Calculated properties

Crystal & Space group & System & Theory & Remark & Result \\
\hline
LaTaO$_4$ & I4$_1$/a, #88 & (001) face, 5.7 Å thin film & N12-SX & - & electron affinity χ 1.50 eV \\
Be$_2$CuGaSe$_4$ & I$\bar{4}$2m, #121 & - & MS-PBEl & - & calculated width of the largest electronic gap close to E$_F$ 1.925 eV; calculated gap between the highest occupied and lowest unoccupied levels 1.925 eV \\
LaCoPdP$_2$ & P4/nmm, #129 & (110) face, 8.2 Å thin film & HSE12 & doubtful: it includes the strain energy of another functional's geometry & surface energy per unit area 1.41 J/m² \\
Co2Si & Pnma & Li substituting for Si, 1 in 8 & r2SCAN & - & density of states within about 0.4 eV of the Fermi energy 0.686 states/eV per atom; spin polarization near E$_F$ -43.53 %; net magnetic moment of the simulation cell (spin only) 15.38 μB; maximum local spin moment 1.595 μB \\
CoNiB & Fdd2, #43 & (010) face, 6.9 Å thin film & LDA & - & vacuum work function 5.60 eV \\
Ni$_2$AuSn$_2$Sb$_2$ & R$\bar{3}$m, #166 & (0001) face, 8.8 Å thin film & r2SCAN & - & density of states within about 0.2 eV of the Fermi energy 0.605 states/eV per atom \\
ScBi$_3$Se$_4$TeS & Cm, #8 & - & rev-vdW-DF2 & - & ΔE$_f$ -0.66 eV per atom \\
NaMnO$_4$ & P2$_1$/c, #14 & iron incorporated on the manganese sublattice ($\mathrm{Fe_{Mn}}$), 1 in every 4 substituted & HSE06 & - & a-axis length 5.993 Å; b 8.618 Å; c 8.866 Å; average of the 4 shortest interatomic distances from the doping site 1.612 Å; relative change in volume per atom -0.372 % \\
CoAuSn$_2$ & P$\bar{3}$m1, #164 & copper incorporated on the gold sublattice ($\mathrm{Cu_{Au}}$), doped with 16.7% copper & PBEsol & - & density of states within about 0.4 eV of the Fermi energy 0.592 states/eV per atom \\
CoAs$_2$O$_6$ & P$\bar{3}$1m, #162 & (10$\bar{1}$1) face, 12.1 Å thin film & HISS & not the ground state & ionization energy 9.39 eV \\
Sc$_4$Hf$_3$TaN$_8$ & R$\bar{3}$m, #166 & oxygen incorporated on the nitrogen sublattice ($\mathrm{O_{N}}$) (next to 3 Hf and 3 Sc), 1 in every 16 substituted & PBEsol & - & density of states within about 0.4 eV of the Fermi energy 0.255 states/eV per atom \\
SnGe4Si7 & P3m1 & - & r2SCAN & - & a-axis length 3.962 Å; c 19.43 Å \\
ordered MgSe$_{0.5}$Te$_{0.5}$ & P4/mmm, #123 & (110) face, 14.3 Å thin film & PBEsol & - & surface energy per unit area 0.26 J/m² \\
Pd$_3$Al & P4/mbm, #127 & neutral aluminum-on-palladium antisite ($\mathrm{Al_{Pd}}$) (12-fold site), 32-atom cell, Pd-rich growth conditions & r2SCAN & - & defect formation energy 1.52 eV \\
TiTaC & R3m, #160 & tin incorporated on the tantalum sublattice ($\mathrm{Sn_{Ta}}$) (site 1 of 2), 1 in every 8 substituted & r2SCAN & - & a-axis length 6.120 Å; c 15.14 Å; average of the 3 shortest interatomic distances from the doping site 2.527 Å; relative change in volume per atom 1.304 % \\
trigonal B2 C2 Hf1 Sr1 & P3̄m1 & - & PBEsol & - & average volume per atom 10.2 A^3/atom \\
V$_2$SnPt$_2$Se$_{10}$ & Cm, #8 & sheet, number of layers: 1 & MACE-MPA-0 (machine-learned potential) & doubtful: it includes the strain energy of another functional's geometry & ΔE$_f$ -0.46 eV per atom \\
SrPd$_2$ZnGa & I$\bar{4}$m2, #119 & - & WC & - & density of states within about 0.4 eV of the Fermi energy 0.441 states/eV per atom \\
Ti$_2$V$_2$Si$_3$ & C2/m, #12 & - & r2SCAN & - & mean separation ⟨d⟩ between silicon and its 6 closest neighbors 2.470 Å \\
Nb7Ru6B8 & P6/m & Ga substituting for B (6-fold site), 1 in 16 & r2SCAN & - & a-axis length 9.519 Å; c 3.198 Å; average of the 6 shortest interatomic distances from the doping site 2.424 Å; relative change in volume per atom 2.178 % \\
YScAuAg & P4mm, #99 & (110) face, 7.3 Å thin film & HSE06 & - & calculated energy gap 0.00 eV \\
Au$_3$AgZn$_4$ & R$\bar{3}$m, #166 & (11$\bar{2}$0) face, 6.6 Å thin film & HSE06 & doubtful: it includes the strain energy of another functional's geometry & surface energy per unit area 0.84 J/m² \\
HgZnSSe & Cm, #8 & - & HSE06 & - & calculated energy gap 1.14 eV \\
La$_3$GeS$_2$ & P$\bar{3}$m1, #164 & (11$\bar{2}$0) face, 10.6 Å thin film & PBEsol & - & density of states within about 0.2 eV of the Fermi energy 0.567 states/eV per atom \\
ordered GaTe$_{0.5}$Se$_{0.5}$ & Pnma, #62 & sheet, number of layers: 1 & r²SCAN+D3(BJ) & - & ionization energy 5.71 eV \\
Te & Pm$\bar{3}$m, #221 & (001) face, 9.5 Å thin film & OFR2 & - & surface energy per unit area 0.22 J/m² \\
CaO$_2$ & C2/c, #15 & (010) face, 5.3 Å thin film & TM & - & ionization energy 3.07 eV \\
SiTe & Cmc2$_1$, #36 & sheet, number of layers: 1 & rVV10 & - & electron affinity χ 4.29 eV \\
Ga$_4$NP$_3$ & P3m1, #156 & neutral phosphorus-on-nitrogen antisite ($\mathrm{P_{N}}$), supercell size: 32 atoms, reference: pure elements & r²SCAN+D3(BJ) & doubtful: it includes the strain energy of another functional's geometry & defect formation energy -1.21 eV \\
La$_2$Rh$_3$ZnP$_4$ & P$\bar{4}$m2, #115 & - & HSE06 & - & density of states within about 0.4 eV of the Fermi energy 0.277 states/eV per atom \\
Zr4CN3 & P4/mmm & - & PBEsol & - & average volume per atom 12.0 A^3/atom \\
RbKPb$_2$As$_2$ & P3m1, #156 & neutral arsenic monovacancy ($\mathrm{V_{As}}$) (site 1 of 2), supercell size: 24 atoms, reference: pure elements & HSE06 & doubtful: it includes the strain energy of another functional's geometry & defect formation energy 1.47 eV \\